Calculated properties

At the scalar-relativistic PBE0 level, an isolated neutral Ne–Cs atom pair (most stable electronic state found, E = 0 for the dissociated atoms) (remark: not checked against measurements) shows an interaction energy at a separation of 0.2 Å of 9721.5 eV, an interaction energy at a separation of 0.25 Å of 5991.2 eV, an interaction energy at a separation of 0.3 Å of 3979.9 eV, an interaction energy at a separation of 0.4 Å of 1974.1 eV, an interaction energy at a separation of 0.45 Å of 1428.1 eV and an interaction energy at a separation of 0.5 Å of 1057.2 eV.
According to r2SCAN+rVV10, Mg and Ti co-doped wurtzite GaN (25% and 25% of cation sites, respectively) (zero pressure, one Ga$_{24}$Mg$_{12}$Ti$_{12}$N$_{48}$ SQS, single-domain state) (remark: this method missed its lab check) has a piezoelectric strain coefficient d$_{33}$ of 8.8 pm/V, a piezoelectric strain coefficient d$_{31}$ of -3.5 pm/V, a piezoelectric strain coefficient d$_{15}$ of -2.7 pm/V and a d$_{33}$,f of a substrate-clamped film along the c axis of 5.51 pm/V.
According to TASK, amorphous In-Ga-Zn oxide (In:Ga:Zn = 10:1:1) (remark: a learned potential made the glass; not checked against measurements) has a mean conduction-band effective mass of 0.251 m_e.
According to optB88-vdW//rev-vdW-DF2, the reaction Ta(N(CH3)2)5(g) + Si2Cl6(g) + 1/2 H2(g) → TaSi2(s) + 5 HCN(g) + 5 CH4(g) + 6 HCl(g) (remark: this method missed its lab check, putting depositions too far uphill) has an electronic energy change of the reaction, ΔE of 10.98 eV, a reaction free energy at 200 °C with each gas at 1 bar of 0.18 eV, a reaction free energy at 300 °C with each gas at 1 bar of -1.79 eV and a reaction free energy at 400 °C with each gas at 1 bar of -3.75 eV.
According to scalar-relativistic CCSD(T), an isolated neutral Co–Y atom pair (most stable electronic state found, E = 0 for the dissociated atoms) (remark: not checked against measurements) has an interaction energy at a separation of 0.8 Å of 293.7 eV, an interaction energy at a separation of 0.9 Å of 167.4 eV, an interaction energy at a separation of 1 Å of 97.96 eV, an interaction energy at a separation of 1.1 Å of 57.73 eV, an interaction energy at a separation of 1.2 Å of 33.41 eV and an interaction energy at a separation of 1.8 Å of -1.507 eV.
At the RPBE//r2SCAN+rVV10 level, the etch step *Hf + *OH + HF(g) → *Hf-F + H2O(g) (HF turning OH into H2O; once the site has reacted with 1 HF) on pristine monoclinic HfO$_2$(-111) (simulation cell with a 1.31 nm² cross-section parallel to the surface) (remark: not checked against measurements; no saddle was found; the barrier from the intact adsorbed state is unknown) shows a highest overall barrier between any state and a later state, with the desorption step counted of 0.20 eV.
According to r2SCAN+rVV10, bis(ethylcyclopentadienyl)ruthenium adsorbed on a full inhibitor layer of butanal (bound by butanal + H* → C4H9O*; 3.0 per nm²) on hydroxylated m-ZrO$_2$(-111) with 4.5 bridging OH/nm² (cell footprint 1.33 nm²) (remark: not checked against measurements) has an adsorption energy for molecular (undissociated) adsorption, negative if favourable of -0.72 eV.
According to RPBE, off-center Cl_Si in yttrium monosilicide (YSi) (Cmcm, orthorhombic) (remark: not checked against measurements) has a formation energy relative to the most stable Cl site in the extreme Y-rich limit, where a native defect has zero formation energy of 0.00 eV, a formation energy relative to the most stable Cl site in the extreme Si-rich limit, where a native defect has zero formation energy of 1.08 eV and a formation energy above that of the most favorable Cl site, for chemical potentials at the middle of their allowed range of 0.00 eV.
At the HSE06 (partly with r2SCAN force constants) + T-matrix and Boltzmann transport level, a $\mathrm{N_{O}}$ center in tetragonal rutile tin(IV) oxide (neutral spin-1/2 defects at 1×10²⁰ cm⁻³, direction-averaged) (remark: the same calculation in r2SCAN missed its lab check; leaves out scattering by the defect's spin or reorientation) shows a lattice contribution to the thermal conductivity at 200 K of 77.6 W/(m·K), a lattice contribution to the thermal conductivity at 400 K of 32.8 W/(m·K) and a lattice contribution to the thermal conductivity at 600 K of 20.7 W/(m·K).
At the harmonic transition-state theory on r2SCAN+rVV10//rev-vdW-DF2 level, SiCl$_2$CH$_3$* → CH$_3$* + SiCl$_2$* on Co(0001) (remark: the same calculation in rev-vdW-DF2 missed its lab check on barriers) shows a base-10 logarithm of the forward reaction rate constant in s⁻¹ at 200 °C of 3.2, a base-10 logarithm of the forward reaction rate constant in s⁻¹ at 300 °C of 4.7, a base-10 logarithm of the forward reaction rate constant in s⁻¹ at 400 °C of 5.8 and a log10 of the reverse rate constant in s⁻¹ at 300 °C, per site at unit coverages of 6.9.
At the r2SCAN+rVV10 level, the reaction SiMe3(NEt2) → C7H18NSi* + H* (by C-H scission; SiMe3(NEt2) = (diethylamino)trimethylsilane) on bare W(110) (1.13 nm² cell) (remark: this method missed its lab check on barriers) shows an activation energy E$_a$ referenced to the adsorbed state of 0.38 eV and an apparent activation energy relative to the separated reactants of -0.81 eV.
According to transition-state theory on rev-vdW-DF2//r2SCAN+rVV10, the reaction O-H* + HfCp(NMe2)3 → O-Hf(C5H5)(NMe2)2* + HNMe2 (HfCp(NMe2)3 = (cyclopentadienyl)tris(dimethylamido)hafnium) on amorphous SiO2 with 4.1 OH per nm² (1.45 nm² cell, gas at 10 Pa) (remark: this method missed its lab check on sticking probabilities; one patch of a glass that a learned potential made; the slab has a lower form) has a decadic logarithm of the reverse reaction rate constant, k in s⁻¹, at 250 °C of 9.4 and a lg of the reactive collision probability at the surface at 250 °C of 0.0.
According to r2SCAN meta-GGA, CoSi2 (Fm-3m) (remark: not checked against measurements) has a bulk ballistic conductance per unit area along [110] at room temperature of 0.799 ×10¹⁵ S/m².
According to ωB97M-V//ωB97X-D3(BJ), the polar dissociation of an isolated Ge(NH$_2$)$_3$ molecule to Ge(NH$_2$)$_2$⁺ and NH$_2$⁻ by electron impact (remark: not checked against measurements) has a thermochemical threshold E$_{th}$(0 K) of 9.41 eV.
According to r2SCAN+rVV10, the reaction O-[C4H12NSi]* + MoCp2H2 → O-MoH(C5H5)2* + [C4H12NSi]H (MoCp2H2 = bis(cyclopentadienyl)dihydridomolybdenum) at a full inhibitor layer of bis(dimethylamino)dimethylsilane (bound by SiMe2(NMe2)2 + H* → SiC4H12N* + C2H7N; 1.8 per nm²) on amorphous Al$_2$O$_3$ film surface with an areal OH density of 7.2/nm² (cell footprint 1.11 nm²) (remark: not checked against measurements; one patch of a glass that a learned potential made; the separated products may be too high; the slab has a lower form) has a reaction energy from the separated reactants to the separated products of 2.07 eV.
According to ωB97M-V/C-PCM//B3LYP-D4, the aqueous etch step in which H$_3$PO$_4$ plus H$_3$O⁺ breaks the Si-O bond of Si(OH)$_3$-OH (associative mechanism, 3 additional explicit waters, preformed etchant complex at 1 mol/L) (remark: this method missed its lab check; the change with temperature is unreliable) has a decadic logarithm of the Eyring–Polanyi rate per bond in s⁻¹ at 80 °C with the pre-formed etchant complex at 1 mol dm⁻³ of 4.1 and a decadic logarithm of the Eyring–Polanyi rate per bond in s⁻¹ at 160 °C with the pre-formed etchant complex at 1 mol dm⁻³ of 3.9.
According to rev-vdW-DF2 on r2SCAN+rVV10 geometries, single Pd atom on freestanding pristine monolayer MoSe$_2$ in the 1H phase (remark: the same calculation in r2SCAN+rVV10 missed its lab check) has a binding energy at the most stable site, relative to the free atom (positive = bound) of 2.17 eV and a penetration transition-state energy vs. free atom of 1.14 eV.
At the DFT (PBEsol) level, Pca2₁ HfO$_2$ with 6.25% Ti on the cation sites ((111) film, +1% epitaxial strain, one Hf$_{30}$Ti$_2$O$_{64}$ SQS supercell) (remark: not checked against measurements) shows a computed band gap (counting any defect levels) of 2.99 eV.
At the rev-vdW-DF2 on r2SCAN+rVV10 geometries level, single Cs atom on unsupported 1H-phase MoS$_2$ monolayer with one Mo atom removed (remark: not checked against measurements) shows a penetration barrier through the sheet from the landing site of 5.42 eV.
According to r2SCAN ΔSCF on r2SCAN+rVV10 geometries, a Si atom (bonded to 2 H and 2 Cl) of intact adsorbed SiH2Cl2 on Ir(111), with a quarter layer of O in fcc hollows (2×2) (coverage 0.98 per nm²) (remark: its lab check passed, but had no case like this; at best metastable, as a reacted form is lower) has a binding energy of the Si 2p3/2 photoemission line (zero at the Fermi level, calibrated using one measured line) of 101.63 eV.
At the LAK on r2SCAN geometries level, an In atom (neighbours O at 2.03, 2.12, 2.20, 2.22 and 2.25 Å; nearest metal Zn at 3.14 Å; 2.03 Å from the defect) at an O vacancy holding one H (charge 0; as H on metal; the missing O was bonded to 2 In, 1 Ga and 1 Zn; nearest metals In at 2.0 Å, In at 2.0 Å, In at 2.6 Å, In at 3.3 Å and Ga at 3.5 Å) in amorphous In-Ga-Zn oxide (In:Ga:Zn = 5:1:3) (remark: not checked against measurements; a learned potential made the glass; the structure isn't a minimum in HSE06; it may ionize in a larger cell; the isotropic part lacks core polarization; this form is never the stable one in HSE06) shows a ¹¹⁵In Fermi contact hyperfine coupling of 914 MHz, an A$_{min}$(¹¹⁵In) (hyperfine principal value of smallest magnitude) of 875 MHz, a ¹¹⁵In A-tensor principal value (middle by absolute value) of 878 MHz and a principal ¹¹⁵In hyperfine coupling constant of greatest magnitude of 989 MHz.
At the B2GP-PLYP-D3(BJ)//ωB97X-D3(BJ) level, gaseous VCl3I (name: trichloroiodovanadium) (remark: not checked against measurements) shows an IE_ad of 7.96 eV and an adiabatic EA of 3.63 eV.
According to transition-state theory on rev-vdW-DF2//r2SCAN+rVV10, the reaction Hf(NMe2)4 → C8H23HfN4* + H* (by C-H scission; Hf(NMe2)4 = tetrakis(dimethylamido)hafnium) at a full inhibitor layer of benzaldehyde (bound by benzaldehyde → C7H5O* + ½ H2; 2.5 per nm²) on clean (0001) facet of Ru (surface cell area 1.57 nm², p = 10 Pa) (remark: not checked against measurements; assumes that the H is carried off; the inhibitors move aside, over an unknown barrier; with estimated vibrations) has a log10 of the net rate per site in s⁻¹ at 150 °C, ignoring competing reactions of -1.8, a log10 of the net rate per site in s⁻¹ at 250 °C, ignoring competing reactions of -2.7 and a log10 of the net rate per site in s⁻¹ at 350 °C, ignoring competing reactions of -3.3.
According to PBE0-D3(BJ), gaseous Mn(iPrCp)2 (remark: a ground state's spin is unsure) has a shortest Mn-C bond length (center to ligand) of 2.065 Å, a longest manganese-carbon distance from centre to ligand of 2.160 Å, a central Mn atomic charge from intrinsic atomic orbitals of 0.84 e and a q$_{Bader}$(Mn), central atom of 0.93 e.
At the ωB97X-D3(BJ) level, the transition state of the gas-phase oxidative addition IrH(CO)3 + HCl → IrH2Cl(CO)3 (singlet path) shows an absolute value of the imaginary frequency of 695 cm⁻¹ and a net charge of the first reactant fragment from Hirshfeld population analysis of 0.07 e.
At the harmonic transition-state theory on r2SCAN+rVV10//rev-vdW-DF2 level, the reaction RhI* → Rh* + I* on Rh(111) (remark: the same calculation in rev-vdW-DF2 missed its lab check on barriers; the slab's lower magnetic state isn't used) shows a base-10 logarithm of the forward reaction rate constant in s⁻¹ at 200 °C of 10.5, a base-10 logarithm of the forward reaction rate constant in s⁻¹ at 300 °C of 10.8, a base-10 logarithm of the forward reaction rate constant in s⁻¹ at 400 °C of 11.0 and a log10 of the reverse rate constant in s⁻¹ at 300 °C, per site at unit coverages of 11.2.
At the PBE0-D3(BJ)//ωB97X-D3(BJ) level, the gas-phase dissociative electron attachment e⁻ + TiCl4(SMe2) → TiCl3(SMe2)⁻ + Cl (remark: not checked against measurements) shows a thermochemical threshold E$_{th}$(0 K) of 1.62 eV.
At the HSE06 on r2SCAN geometries level, an O atom (bonded to 1 In and 2 Ga; 3.30 Å from the defect) at an O vacancy (charge 0; the missing O was bonded to 2 In and 1 Ga; nearest metals In at 1.9 Å, In at 1.9 Å, Ga at 3.0 Å, In at 3.1 Å and Ga at 3.5 Å) in amorphous InGaZnO$_4$ (a-InGaZnO$_4$) (remark: such values missed their lab check; a learned potential made the glass) shows a ¹⁷O quadrupolar coupling constant C_Q of 4.53 MHz.
According to DD-PBE0, an O$_2$_i molecule in a-In-Ga-Zn-O at an In:Ga:Zn atomic ratio of 4:2:3 (relative to O$_2$ in the gas phase, Fermi level at the CBM, averaged over positions next to voids) (remark: a learned potential made the glass; not checked against measurements, and a related check on crystals missed; without dispersion) has a ΔE$_f$ (charge -1) of 0.22 eV, a ΔE$_f$ (charge -2) of -0.42 eV and a ΔE$_f$ (charge 0) of 1.36 eV.
According to r2SCAN meta-GGA, the Pd3Si-terminated Fe2P-type Pd2Si(0001) / 2.8 O atoms per nm² / Pd3Si2-terminated Fe2P-type Pd2Si(0001) junction (listed from the bottom up, close-packed rows parallel, the two leads aligned) (remark: an idealized interface; a lower structure may exist) has an average net charge of the interlayer's oxygen atoms from Bader partitioning of -1.55 e, a minimum O-Si internuclear distance of 1.62 Å and a minimum O-Pd internuclear distance of 2.27 Å.
According to transition-state theory on HSE06-D3(BJ)//r2SCAN+rVV10, the reaction N-H* + HfCp(OMe)3 → N-Hf(C5H5)(OMe)2* + MeOH (HfCp(OMe)3 = (cyclopentadienyl)trimethoxohafnium) at a full inhibitor layer of acetylacetone (enol) (bound by Hacac + NH2* → C5H7O2* + NH3; 3.4 per nm²), less one molecule per cell, on a-Si$_3$N$_4$ with an areal density of 4.3 per nm² for NH$_2$ and 4.3 per nm² for NH (surface cell area 1.16 nm², p = 10 Pa) (remark: not checked against measurements; its edge-sharing tetrahedra may be unusually reactive; one patch of a glass that a learned potential made; the slab has a lower form; with estimated vibrations) has a log10 of the net rate per site in s⁻¹ at 150 °C, ignoring competing reactions of -19.2, a log10 of the net rate per site in s⁻¹ at 250 °C, ignoring competing reactions of -16.7 and a log10 of the net rate per site in s⁻¹ at 350 °C, ignoring competing reactions of -15.0.
At the rev-vdW-DF2 level, the reaction CH3NH2* → CH3NH* + H* on Si-terminated NiSi2(111) shows a TS N···H distance (bond cleavage) of 1.52 Å, a modulus of the imaginary harmonic frequency of the transition structure on a rigid slab of 1291 cm⁻¹, a transition-state net Bader charge of the adsorbate of -0.54 e and a zero-point vibrational energy correction to the forward reaction barrier of -0.22 eV.